splitting of the silicon model compound Si(SiH$_3$)F$_2$-SiH$_3$ at the Si-Si bond by the HF$_2$⁻ anion in water, 6 further explicit waters, etchant at 1 mol/L, associative path | ωB97M-V/SMD//B3LYP-D4 (remark: this method missed its lab check) | relative free energy of the product complex (PC) at 25 °C, with the sum of the isolated reactants set to zero: -134.9 kJ/mol
wet-etch step in which aqueous HF$_2$⁻ breaks the Al-N bond of the AlN cluster model Al(OH)$_2$(H$_2$O)-NHAl(OH)$_2$(H$_2$O), 3 further explicit waters, etchant at 1 mol/L, a path on which the metal first binds the new group | LC-ωPBE-D3(BJ)/SMD//B3LYP-D4 (remark: this method missed its lab check; includes the metal's uptake of water; the metal may hold too few waters; forms with a further bridge, which can be much lower, were left out) | relative free energy of the product complex (PC) at 25 °C, with the sum of the isolated reactants set to zero: -104.6 kJ/mol